Computed values

Calculations on an N atom (in C12H31GaN3; bonded to H, 2 C and Ga; donating an H bond to O) of reacted Ga(NEt2)3 (turned into C12H31GaN3 (with H from the slab, on O)) on OH-terminated α-cristobalite SiO2(101) bearing 4.9 single Si–OH groups per square nanometer (adsorption density 0.61 nm⁻²) with HSE06 ΔSCF on r2SCAN+rVV10 geometries (remark: not checked against measurements; other products may be lower) yield a core-level N 1s binding-energy shift (relative to N bonded to 2 C and Ga in gaseous Ga(NEt2)3) of 2.78 eV.